At the GGA-PBEsol level, Rb3KCu2Sb2 (space group Pm, no. 6) (remark: doubtful: the cells may differ in a second way, such as a distortion that only some of them made, so their differences needn't come from the stated change) shows a mean electron effective mass of 0.45 electron masses.

At the GGA-PBEsol level, Cd3Pb2Se3TeS (space group Cm, no. 8) shows a volume of 31.8 Å³ per atom.

According to MS-PBEl, Y3HfO (space group Pm-3m, no. 221) has a volume of 22.6 Å³ per atom.

According to N12, C8H8N18O8 (space group P-1, no. 2) ((001)-plane biaxial strain: +1%) has a hole mass (harmonic mean over directions) of 5.953 m_e.

According to rVV10, CdI2-type SnSe2 has a formation energy of -0.30 eV per atom. As measured, SnSe2 (P-3m1) has a formation enthalpy of -124.7 kJ/mol (298 K).

At the HSE06+D3 level, CdSn3O4 (space group I4mm, no. 107) (under an applied pressure of 6 GPa) shows a computed band gap of 0.62 eV.

According to GGA-PBEsol, CoPdSn6 (space group R-3, no. 148) (remark: without LO-TO splitting) has a highest zone-center phonon frequency of 246 cm⁻¹.

According to PET-MAD-S 1.6 (machine-learned potential), K2HgSiTe4 (space group I-42m, no. 121) has a volume of 33.4 Å³ per atom.

At the optB86b-vdW level, ZrTiGe2O8 (space group I-4, no. 82) (+2.4% (001) biaxial strain, out-of-plane dimension fixed) (remark: doubtful) shows a mean electron effective mass of 7.24 electron masses.

At the SevenNet-0 (machine-learned potential) level, KTi2NbO6 (space group C2/m, no. 12) shows a formation energy of -2.60 eV per atom.

At the HSE level, PbGe3Se6 (space group Pm, no. 6) (under +2.25% shear between [100] and [010]) shows a density of states within about 0.2 eV of the Fermi level of 0.219 states/eV per atom.

At the PET-OMat-S (machine-learned potential) level, Rh7Tl (space group Fm-3m, no. 225) shows a formation energy of 0.12 eV per atom.